DFT results

According to DFT (r2SCAN), a neutral S self-interstitial (S_i) in MgS4Y2 (Cmc21, No. 36) (42-atom cell, from the pure elements) has a ΔE_f of 1.54 eV.
At the hybrid DFT (HSE06) level, neutral interstitial H (H_i) in Ge3La4 (I-43d, No. 220) (28-atom cell, La-rich) (remark: doubtful: it includes the strain energy of another functional's geometry) shows a ΔE_f of -0.11 eV.
At the hybrid DFT (HSE06) level, a neutral Sc self-interstitial (Sc_i) in GePtSc (Pnma, No. 62) (24-atom cell, from the pure elements) (remark: doubtful: it includes the strain energy of another functional's geometry) shows a ΔE_f of 2.37 eV.
At the SCAN+rVV10 level, a neutral missing H atom (v_H) in H2S2Sr (P-3m1, No. 164) (45-atom cell, from the pure elements) (remark: doubtful: it includes the strain energy of another functional's geometry) shows a ΔE_f of 1.65 eV.
According to DFT (PBEsol), a neutral missing Ga atom (v_Ga) (site 6 of 6) in Ga6PSb5 (P3m1, No. 156) (36-atom cell, from the pure elements) (remark: doubtful) has a ΔE_f of 1.55 eV.
At the hybrid DFT (HSE06) level, a neutral Ca vacancy in Ca2MgGa3Al4 (P-4m2) (30-atom cell, from the pure elements) (remark: doubtful: it includes the strain energy of another functional's geometry) shows a ΔE_f of 2.44 eV.
According to DFT (r2SCAN), a neutral Ta-on-Nb antisite in TaNb4Si3 (C2/c) (32-atom cell, from the pure elements) has a ΔE_f of 0.15 eV.
At the DFT (PBEsol) level, a neutral Sn-on-Ag antisite (Sn_Ag) (next to 10 Ag and 2 Sn) in Ag7Sn (Fm-3m, No. 225) (32-atom cell, Sn-rich) shows a ΔE_f of 0.28 eV.
According to MS0, a neutral Ga self-interstitial (Ga_i) in AsGa3P2 (P3m1, No. 156) (48-atom cell, from the pure elements) (remark: doubtful: it includes the strain energy of another functional's geometry) has a ΔE_f of 3.08 eV.
According to DFT (r2SCAN), a neutral Sc vacancy (site 5 of 6) in YSc6GaN8 (Pmm2) (32-atom cell, from the pure elements) has a ΔE_f of 9.86 eV.
According to DFT (PBEsol), a neutral missing P atom (v_P) (site 4 of 7) in ordered In0.375Ga0.625P0.875As0.125 (Cm, No. 8) (32-atom cell, from the pure elements) (remark: doubtful: it relaxed to a cell whose proportions differ from the given one's by over 8%) has a ΔE_f of 2.83 eV.
At the vdW-DF-cx level, a neutral missing Ru atom (v_Ru) in H6Mg2Ru (Fm-3m, No. 225) (72-atom cell, from the pure elements) (remark: doubtful: it includes the strain energy of another functional's geometry) shows a ΔE_f of 7.06 eV.